Computed values

Within r2SCAN + Boltzmann transport with a constant mean free path, B4NiY (I4/mmm) (DFT-r2SCAN optimised crystal structure) (remark: not checked against measurements) is found to have an orbital MR (B ⊥ I, Bλ = 100 T nm, three-axis average) of 2.3 %, an orbital MR (B ⊥ I, Bλ = 1000 T nm, three-axis average) of 49 %, an orbital Δρ/ρ (B ∥ I, three-axis average, Bℓ = 100 T nm) of 1.0 % and an orbital Δρ/ρ (B ∥ I, three-axis average, Bℓ = 1000 T nm) of 24 %.